Simulation summary

r2SCAN meta-GGA gives tetragonal PbTiO3 (P4mm) a mass per unit volume of 7.60 g/cm^3, a ΔE vs. competing phases of -27 meV atom⁻¹ and an atomisation energy per atom of 5.75 eV per atom. Experimentally, it has a density of 7.82 g/cm³ (macedonite, tetragonal perovskite).
r2SCAN meta-GGA predicts that the (112) surface of CoGeMn2 (Imm2) has a meta-GGA (r2SCAN) adsorption energy for *C of 2.484 eV, a ΔE_ads(CH3) at the r²SCAN level of 0.23 eV and a ΔE(C*) − ΔE(CH3*) computed with r2SCAN of 2.25 eV.
r2SCAN meta-GGA predicts that Ge at infinite dilution in BHf2N (Cmcm) has a N-site substitutional solution enthalpy of Ge of 1.45 eV, a ΔH_sol(Ge on N site) at saturation of 3.27 eV and a change in supercell volume on replacing one nitrogen atom with germanium of 17.1 Å^3.
HSE06+D3 gives Dy3In5O12 (Ia-3d) (remark: 4f levels left out) a computed E_g (direct) of 3.54 eV and a computed E_g^SOC of 3.53 eV.
r2SCAN meta-GGA gives S4SnZn2 (I-4) a mass per unit volume of 4.00 g/cm^3, a ΔE vs. competing phases of 45 meV atom⁻¹ and an atomisation energy per atom of 3.28 eV per atom.
r2SCAN meta-GGA gives SrCa2O3 (P-3m1) a mass per unit volume of 4.02 g/cm^3, a ΔE vs. competing phases of 25 meV atom⁻¹ and an atomisation energy per atom of 5.52 eV per atom.
HSE06 hybrid DFT gives Fe11O24Ti5 (P1) (remark: the magnetic order is undecided) a largest site-resolved magnetic moment of 3.93 Bohr magnetons, a saturation magnetization of 0.34 T and an energy gain of the FM state over the most stable alternative spin configuration of -85 meV per magnetic atom.
r2SCAN meta-GGA predicts that Y2AgSe (P63/mmc) has a cell volume per atom of 25.4 Å^3/atom.
r2SCAN meta-GGA gives GeMn2Ni2Si (Pmn21) a cell volume per atom of 12.6 Å^3/atom.
learned potential, on a structure that it relaxed and DFT didn't gives the (001) surface of IrNaO4Y (Amm2) (slab: large) a ΔE_O* (MLFF energy and relaxation, not DFT-relaxed) of 2.904 eV, an E_ads of OOH (MLIP energy and geometry, no DFT relaxation) of 3.82 eV and an E_ads(O) − E_ads(OOH) (ML potential energies and geometry, not DFT-relaxed) of -0.92 eV.
r2SCAN meta-GGA gives AgAl2Ga (R-3m) a cell volume per atom of 16.6 Å^3/atom.
HSE06 hybrid DFT predicts that ordered Mg0.5Zn0.5S (I-42d) has a computed E_g (direct) of 3.98 eV.
r2SCAN meta-GGA gives Tb7CoI12 (R-3) a G of 12 GPa and a tensile modulus of 30 GPa.
r2SCAN meta-GGA gives GaGeNi (F-43m) a mass per unit volume of 7.51 g/cm^3, a ΔE vs. competing phases of 30 meV atom⁻¹, an atomisation energy per atom of 4.06 eV per atom and a DOS at the Fermi level of 0.33 per eV per atom.
r2SCAN meta-GGA gives B8O23PoSb8Sr24 (Amm2) a magnetic moment of 0.00 μB per atom.
r2SCAN meta-GGA predicts that AlCa3N (Pm-3m) has a mass per unit volume of 2.28 g/cm^3, a ΔE vs. competing phases of 78 meV atom⁻¹, an atomisation energy per atom of 3.52 eV per atom and a DOS at the Fermi level of 0.60 per eV per atom.